First-principles data

We ran r²SCAN on As substituting for Se (site 2 of 2) in Cd3SSe2 (P31m) (1 in 12) and found that its substitution energy is 2.37 eV.
We ran PET-OMat-S (machine-learned potential) on Re incorporated on the W sublattice (next to 3 Mo, 4 Ta and 7 W) in Ta2W4Mo (R-3m, No. 166) (site fraction 1/16) and found that its substitution energy is -0.43 eV.
We ran r2SCAN+rVV10 on Al incorporated on the Co sublattice in CaCoGa4 (P2_1/m, No. 11) (site fraction 1/4) and found that its substitution energy is 0.41 eV.
When Zr incorporated on the Bi sublattice in mullite-type Bi2Al4O9 (site fraction 1/4) is calculated with SOGGA (remark: doubtful: it includes the strain energy of another functional's geometry), the substitution energy is -2.83 eV.
We ran HSE06 on In incorporated on the Ga sublattice in Ag2Ga2SSe3 (C2, No. 5) (site fraction 1/8) (remark: doubtful: it includes the strain energy of another functional's geometry) and found that its substitution energy is 0.23 eV.
When Ta incorporated on the Zn sublattice in orthorhombic ZnSiN2 (Pna2_1, No. 33) (site fraction 1/8) is calculated with r2SCAN+D3(BJ), the substitution energy is 3.85 eV.
We ran r²SCAN on Ti incorporated on the Zr sublattice (site 4 of 4) in Zr5Te6 (P-3m1, No. 164) (site fraction 1/15) and found that its substitution energy is 0.60 eV.
When S substituting for N in Ti3Ga2N (P4132) (1 in 4) is calculated with PET-MAD-S 1.6 (machine-learned potential), the substitution energy is 0.64 eV.